r²SCAN+rVV10 run on chalcopyrite BeSiAs2 finished: elongation of the Wulff polyhedron = 1.03, equilibrium morphology flatness = 1, dominant facet family's share of the equilibrium crystal shape (ECS) area = 39 %, mean specific surface energy of the Wulff polyhedron = 1.21 J m-2, formation energy at a particle size of 5 nm = -0.113 eV atom⁻¹, Wulff shape sphericity Ψ = 0.95
r²SCAN run on Hf3FeN in Cmcm finished: elongation of the Wulff polyhedron = 1.05, equilibrium morphology flatness = 1.02, dominant facet family's share of the equilibrium crystal shape (ECS) area = 29 %, mean specific surface energy of the Wulff polyhedron = 2.149 J m-2, formation energy at a particle size of 5 nm = -0.607 eV atom⁻¹, Wulff shape sphericity Ψ = 0.94